Computed values

NiRu3Al4 [P4/mmm] by r2SCAN meta-GGA -> v<sub>F</sub> (rms) 5.07 10⁵ m/s, intraband plasma frequency for a-axis polarisation 4.99 eV, b-axis plasma energy ħω_p 4.99 eV, ω<sub>p</sub> (E ∥ c) 4.97 eV
Pd<sub>3</sub>Zr<sub>25</sub>Ge<sub>12</sub> [#162] by r2SCAN meta-GGA -> net magnetic moment μ 0.00 Bohr magnetons per atom
W<sub>4</sub>Na<sub>2</sub>O<sub>13</sub> [#2], no spin by r2SCAN meta-GGA -> volume per atom 13.8 Å³ per atom
CoRuP2 [P21/m] by r2SCAN meta-GGA -> D<sub>calc</sub> 7.35 g/cm^3, decomposition energy ΔE<sub>d</sub> (compound minus competing phases) 32 meV/atom, E<sub>coh</sub> 5.00 eV/atom, DOS at the Fermi level 0.24 per eV per atom